ωB97M-V//r2SCAN+rVV10 run on α-cristobalite SiO2(101) with 4.9 single silanols per nm², etch step (*NH)3SiF + HF(g) + H2O(g) → (*NH)2SiF2 + *NH2 + H2O(g) (HF breaking the Si-N back bond, with H2O as the proton's relay; NH in place of three of the site's O neighbours), 1.63 nm² cell (remark: r2SCAN+rVV10 missed its lab check on barriers; a lower path may exist) finished: activation barrier (from the adsorbed state) = 1.33 eV, transition-state energy (relative to the separated reactants) = 0.14 eV, reverse barrier (from an intermediate) = 1.20 eV
ωB97M-V//r2SCAN+rVV10 with a CCSD(T) cluster correction run on 4H-SiC(11-20) that is otherwise covered with H, reaction NH2* → NH* + H* (decomposition of an adsorbed fragment; the group's H moves to a surface C atom that is bonded to its site) at two bonded surface atoms (Si-NH2 and bare C), A = 1.07 nm² per surface cell (remark: r2SCAN+rVV10 missed its lab check on barriers) finished: activation barrier = 2.34 eV, reverse barrier = 1.96 eV
RPBE//r2SCAN+rVV10 run on (100) silicon with a 2×1 dimer reconstruction and every dimer atom singly H-terminated, etch step (*O)(*Si)(*SiH)SiF + HF(g) → (*Si)(*SiH)SiF2···*OH (HF adding across the Si-O back bond; O inserted in one of its back bonds), simulation cell of 1.18 nm² (remark: r2SCAN+rVV10 missed its lab check on barriers) finished: activation barrier (from the adsorbed state) = 1.14 eV, transition-state energy (relative to the separated reactants) = 1.06 eV, reverse barrier = 0.34 eV
RPBE//r2SCAN+rVV10 run on β-Si3N4(0001) slab capped with 6.0 NH2/nm² and 6.0 NH/nm², etch step (*N)2SnF2 + H2O(g) → (*N)SnF2(OH) + *NH (H2O breaking the Sn-N back bond; once the site has reacted with 1 HF; Sn in place of the reacting Si atom; the site also has a dative bond to *NH2), simulation cell of 1.50 nm² (remark: r2SCAN+rVV10 missed its lab check on barriers; a higher saddle may lie on the way) finished: activation barrier (from the adsorbed state) = 1.66 eV, transition-state energy (relative to the separated reactants) = 1.44 eV, reverse barrier = 1.36 eV
HSE06-D3(BJ)//r2SCAN+rVV10 run on a-HfO2 surface, OH coverage 6.7 nm⁻², reaction O-HfCl3* + H2O → O-HfCl2(OH)* + HCl (co-reactant's ligand exchange; following O-H* + HfCl4 → O-HfCl3* + HCl; the grafted Hf is bonded to one O and one OH of the surface), A = 1.19 nm² per surface cell (remark: r2SCAN+rVV10 missed its lab check on barriers; one patch of a glass that a learned potential made; the barrier may be largely the molecule's release from another site) finished: activation barrier (from the adsorbed state) = 0.92 eV, transition-state energy (relative to the separated reactants) = 0.07 eV, reverse barrier (from an intermediate) = 0.21 eV, overall barrier (largest rise from any state to a later one, desorption included) = 1.33 eV
r2SCAN+rVV10 run on Si0.5Ge0.5(100)-(2×1), with one H on each dimer atom, etch step H(g) → H (on its neighbour Si), with the surface's Si-Si parted (the first reaction of H• near the Ge-Si dimer bond of (*Ge)2(*SiH)GeH), 1.22 nm² cell (remark: this method missed its lab check on barriers; another bond may react more easily; no saddle was found; one random arrangement of the alloy; semilocal DFT tends to lower or remove radicals' barriers) finished: activation barrier (from the start of the path) = 0.00 eV
r2SCAN+rVV10 run on amorphous TiO2 with 4.1 OH per nm², reaction C6H6N* + H2 → aniline + H* at a full inhibitor layer of aniline (bound by aniline + OH* → C6H6N* + H2O; 2.7 per nm²), 1.46 nm² cell (remark: this method missed its lab check on layers' densities and losses; one patch of a glass that a learned potential made) finished: activation barrier (from the adsorbed state) = 1.13 eV, transition-state energy (relative to the separated reactants) = 0.98 eV, reaction energy (from the separated reactants to the adsorbed products) = 0.25 eV, reaction energy (from the separated reactants to the separated products) = 1.46 eV, desorption energy of the gaseous product = 1.21 eV
rev-vdW-DF2//r2SCAN+rVV10 run on clean strained Si(001)-(2×1), ε∥ = −3.0%, reaction Te (adatom) + Si (top layer) → Te (top layer) + Si (adatom) (an adatom's exchange into the top layer), A = 2.22 nm² per surface cell (remark: not checked against measurements) finished: activation barrier = 1.52 eV, reverse barrier = 0.72 eV
HSE06-D3(BJ)//r2SCAN+rVV10 run on amorphous Al2O3 with 7.2×10¹⁴ OH/cm², reaction C4H4N* + H2 → pyrrole + H* at a full inhibitor layer of pyrrole (bound by pyrrole + OH* → C4H4N* + H2O; 2.7 per nm²), A = 1.11 nm² per cell (remark: r2SCAN+rVV10 missed its lab check on layers' densities and losses; a higher saddle may lie on the way; one patch of a glass that a learned potential made; the slab has a lower form) finished: activation barrier (from the adsorbed state) = 1.68 eV, transition-state energy (relative to the separated reactants) = 1.56 eV
RPBE//r2SCAN+rVV10 run on pristine Ru(0001) surface, reaction Me* + H* → CH4 (ligand's removal by adsorbed hydrogen; following CH4 → Me* + H*), A = 1.01 nm² per surface cell (remark: not checked against measurements) finished: activation barrier = 0.87 eV, reverse barrier (from the adsorbed products) = 0.81 eV
HSE06-D3(BJ)//r2SCAN+rVV10 run on AlN(0001) with 3/4 ML NH2 and 1/4 ML NH3 on the top-layer Al atoms, reaction NH2* + butanal → N=C4H8* + H2O, A = 1.00 nm² per cell (remark: r2SCAN+rVV10 missed its lab check on barriers; a higher saddle may lie on the way; a lower path may exist; a lower, reacted state exists; other bonds change too; the polar slab has an unscreened field) finished: activation barrier (from the adsorbed state) = 2.02 eV